When Lu substituting for Sn in Ta3Sn in Pm-3n (1 in 8) is calculated with r²SCAN+D3(BJ)-ATM, the substitutional energy is 1.66 eV.
When Sb-site Sn (next to 1 Al and 3 In) in ordered In0.5Al0.5P0.5Sb0.5 in P3m1, no. 156 (1/18 substitution) is calculated with PBEsol (remark: doubtful), the substitutional energy is 0.38 eV.
When Ti-site Sc in 1T-titanium ditelluride (1/9 substitution) is calculated with HSE06+D3(BJ) (remark: doubtful: it includes the strain energy of another functional's geometry), the substitutional energy is -1.06 eV.
We ran r2SCAN on Ge substituting for Ti in Ti3Pt in Pm-3n (1 in 24) and found that its substitutional energy is -0.12 eV.
When C substituting for N in KTaN2 in I-42d (1 in 16) is calculated with PBEsol, the substitutional energy is 4.13 eV.
We ran HSE06 on Pb-site Bi (7-fold site) in TiZr2Pb3O9 in Cm, no. 8 (1/9 substitution) (remark: doubtful: it includes the strain energy of another functional's geometry) and found that its substitutional energy is 1.75 eV.
We ran PBEsol on Mn-site Cu (next to 8 Mn) in CoMn3 in Fm-3m, no. 225 (1/24 substitution) (remark: doubtful) and found that its substitutional energy is 0.52 eV.
We ran PET-OMat-S (machine-learned potential) on Ir substituting for Co (next to 2 Ag, 8 Co and 2 Cu) in Co6AgCu in C2/m (1 in 24) and found that its substitutional energy is 0.05 eV.
We ran r²SCAN+SOC on Ru-site Rh in Sn2Ru in I4/mcm, no. 140 (1/8 substitution) (remark: doubtful: it includes the strain energy of another functional's geometry) and found that its substitutional energy is -0.87 eV.
When In substituting for Mg in MgSn2 in R32 (1 in 8) is calculated with rev-vdW-DF2 (remark: doubtful: it includes the strain energy of another functional's geometry), the substitutional energy is 0.12 eV.
When Ti-site Ta in inverse spinel cobalt orthotitanate in Imma, no. 74 (1/4 substitution) is calculated with HSE06 (remark: not the ground state; doubtful: it includes the strain energy of another functional's geometry), the substitutional energy is 1.28 eV.
We ran HSE06 on Te substituting for As (site 1 of 2) in B5N3As2 in Cm (1 in 6) (remark: doubtful: it includes the strain energy of another functional's geometry) and found that its substitutional energy is 4.70 eV.
We ran BEEF-vdW on W-site vanadium in Al12W in Im-3, no. 204 (1/4 substitution) (remark: doubtful: it includes the strain energy of another functional's geometry) and found that its substitutional energy is -0.01 eV.
We ran r2SCAN on N-site P (site 2 of 3) in Cr3N2 in C2/m, no. 12 (1/18 substitution) (remark: doubtful: the cells may be in different spin or electronic states, so their differences needn't come from the stated change) and found that its substitutional energy is -4.53 eV.
When Mg-site Ag in SnAu3La3Mg2 in Amm2, no. 38 (1/8 substitution) is calculated with BEEF-vdW (remark: doubtful: it includes the strain energy of another functional's geometry), the substitutional energy is 0.35 eV.
When As-site Te (site 1 of 3) in ordered GaP0.2As0.6Sb0.2 in R3m, no. 160 (1/12 substitution) is calculated with HSE06 (remark: doubtful: it includes the strain energy of another functional's geometry), the substitutional energy is 1.15 eV.
When Be substituting for Sb (6-fold site) in Sb4Te3 in R-3m (1 in 16) is calculated with TM, the substitutional energy is 0.18 eV.
We ran rMS-RPBEl on N-site C in NbO-type tungsten mononitride (1/12 substitution) (remark: doubtful: it includes the strain energy of another functional's geometry) and found that its substitutional energy is 1.81 eV.
We ran r²SCAN+rVV10+SOC on Lu-site Hf in AlAuLu in P31m, no. 157 (1/9 substitution) (remark: doubtful: it includes the strain energy of another functional's geometry) and found that its substitutional energy is 0.71 eV.
When Pd-site Ag (next to 3 Ga, 4 Pd, 3 Sc and 1 Zr) in Ga2Pd4ZrSc in P-6m2, no. 187 (1/16 substitution) is calculated with PBEsol, the substitutional energy is 1.14 eV.
When Bi-site As (site 2 of 2) in Bi2SbSe3 in P-3m1, no. 164 (1/12 substitution) is calculated with rVV10, the substitutional energy is 0.78 eV.
We ran BEEF-vdW on Hf-site Sc in Au4MnHf in P4/mmm, no. 123 (1/4 substitution) (remark: doubtful: it includes the strain energy of another functional's geometry) and found that its substitutional energy is -0.86 eV.
When In substituting for Sn in SrLa2SnO6 in P21/c (1 in 4) is calculated with MS1 (remark: doubtful: it includes the strain energy of another functional's geometry), the substitutional energy is 1.59 eV.
When O-site Se (next to 2 Ti) in Ruddlesden-Popper strontium orthotitanate in I4/mmm, no. 139 (1/20 substitution) is calculated with MACE-MPA-0+D3(BJ) (machine-learned potential), the substitutional energy is 5.84 eV.
When Ga-site Pb in Ga4NPAs2 in I-42m, no. 121 (1/16 substitution) is calculated with PBEsol+D3 (remark: doubtful: it includes the strain energy of another functional's geometry), the substitutional energy is 1.87 eV.
We ran MACE-MPA-0 (machine-learned potential) on Zn-site Cd (site 3 of 4) in Zn6SSe5 in Pmm2, no. 25 (1/24 substitution) and found that its substitutional energy is 0.35 eV.
When Ge-site Sn in L12 Ni3Ge in Pm-3m, no. 221 (1/8 substitution) is calculated with SOGGA, the substitutional energy is 0.66 eV.
We ran PET-OMat-S (machine-learned potential) on Hg-site Cd in HgCuF5 in C2/m, no. 12 (1/4 substitution) and found that its substitutional energy is -2.25 eV.
We ran HSE06 on O-site P (site 7 of 8) in Nb3AgO8 in Cm, no. 8 (1/24 substitution) (remark: doubtful: it includes the strain energy of another functional's geometry) and found that its substitutional energy is 6.24 eV.
We ran PBEsol on Mn substituting for Ge in alpha-quartz GeO2 in P3121 (1 in 9) and found that its substitutional energy is 1.40 eV.
When Pt-site Ag in GaPt2Mg in P4/mmm, no. 123 (1/16 substitution) is calculated with r2SCAN, the substitutional energy is 1.71 eV.
We ran LDA on N-site C in Ba4N2FBr in R-3m, no. 166 (1/8 substitution) (remark: doubtful: it includes the strain energy of another functional's geometry) and found that its substitutional energy is 4.35 eV.